Calculated properties

According to r²SCAN+D3, 1T-VSe2 (P-3m1) has a V spin moment of 1.23 μB.